Compound	Case	Theory	Remark	Result
clean (111) surface of iridium	Xe atom (bonded to Ir of the surface) of reacted XeF2 (split into Xe (on Ir) and 2 × F (on Ir)), coverage 0.98 × 10¹⁴ cm⁻²	RPBE ΔSCF on r2SCAN+rVV10 geometries	not checked against measurements; other products may be lower	Xe 3d5/2 binding energy shift relative to Xe bonded to 2 F in gas-phase XeF2, with the work function of the adsorbate-free surface added -4.95 eV
(0001) surface of β-Si3N4 with NH2 and NH coverages of 6.0 and 6.0 nm⁻²	Xe atom (no bond to the surface) of reacted XeF2 (split into Xe (with no bond to the surface), F (with no bond to the surface) and F (on Si)), coverage 0.67 × 10¹⁴ cm⁻²	PBEsol ΔSCF on r2SCAN+rVV10 geometries	not checked against measurements; other products may be lower	Xe 3d5/2 core-level shift with respect to Xe bound to 2 F atoms in gaseous XeF2 -5.20 eV
clean (111) surface of rhodium	Xe atom (bonded to Rh of the surface) of reacted XeF2 (split into Xe (on Rh) and 2 × F (on Rh)), coverage 1.01 × 10¹⁴ cm⁻²	RPBE ΔSCF on r2SCAN+rVV10 geometries	not checked against measurements; other products may be lower	Xe 3d5/2 binding energy shift relative to Xe bonded to 2 F in gas-phase XeF2, with the work function of the adsorbate-free surface added -4.62 eV
bare CoSi2(111), ending in a Si-Co-Si trilayer	Xe atom (no bond to the surface) of reacted XeF2 (split into Xe (with no bond to the surface) and 2 × F (on Si)), coverage 0.91 per nm²	PBEsol ΔSCF on r2SCAN+rVV10 geometries	not checked against measurements; other products may be lower	Xe 3d5/2 binding energy shift relative to Xe bonded to 2 F in gas-phase XeF2, with the work function of the adsorbate-free surface added -4.58 eV
amorphous Al2O3 with 7.2 F per nm²	Xe atom (no bond to the surface) of reacted XeF2 (split into Xe (with no bond to the surface) and 2 × F (on Al)), coverage 0.90 per nm²	r2SCAN ΔSCF on r2SCAN+rVV10 geometries	not checked against measurements; one small patch, and a learned potential made the glass; the surface is metastable, as it has a lower form; other products may be lower	Xe 3d5/2 core-level shift with respect to Xe bound to 2 F atoms in gaseous XeF2 -3.74 eV; ΔBE_initial(Xe 3d5/2) vs. Xe bonded to 2 F in XeF2(g) -3.06 eV; core-hole screening part of the Xe 3d5/2 CLS relative to Xe coordinated to 2 F in an isolated XeF2 molecule -0.68 eV
α-cristobalite SiO2(101) with OSiMe3 and OH coverages of 2.4 and 2.4 nm⁻²	Xe atom (no bond to the surface) of reacted XeF2 (split into Xe (with no bond to the surface), F (on Si) and CH3F (with CH3 from the slab, with no bond to the surface)), coverage 0.61 × 10¹⁴ cm⁻²	r2SCAN ΔSCF on r2SCAN+rVV10 geometries	not checked against measurements; one of several forms of this termination; other products may be lower	Xe 3d5/2 core-level shift with respect to Xe bound to 2 F atoms in gaseous XeF2 -4.41 eV; ΔBE_initial(Xe 3d5/2) vs. Xe bonded to 2 F in XeF2(g) -3.47 eV; core-hole screening part of the Xe 3d5/2 CLS relative to Xe coordinated to 2 F in an isolated XeF2 molecule -0.94 eV
clean (110) surface of tungsten	Xe atom (bonded to W of the surface) of reacted XeF2 (split into Xe (on W) and 2 × F (on W)), coverage 0.88 × 10¹⁴ cm⁻²	r2SCAN ΔSCF on r2SCAN+rVV10 geometries	not checked against measurements; other products may be lower	Xe 3d5/2 binding energy shift relative to Xe bonded to 2 F in gas-phase XeF2, with the work function of the adsorbate-free surface added -4.51 eV; initial-state (IS) shift of the Xe 3d5/2 core-electron binding energy from that of Xe attached to 2 F in gaseous XeF2, corrected by adding the adsorbate-free surface's work function -2.31 eV; core-hole relaxation component of the xenon 3d5/2 binding energy shift relative to Xe bonded to 2 F in an isolated XeF2 molecule, vacuum-aligned by adding the work function of the adsorbate-free slab -2.20 eV
unpassivated germanium (100) in the p(2×2) tilted-dimer structure	Xe atom (no bond to the surface) of reacted XeF2 (split into Xe (with no bond to the surface) and 2 × F (on Ge)), coverage 0.78 × 10¹⁴ cm⁻²	HSE06 ΔSCF on r2SCAN+rVV10 geometries	not checked against measurements; other products may be lower	Xe 3d5/2 core-level shift with respect to Xe bound to 2 F atoms in gaseous XeF2 -4.67 eV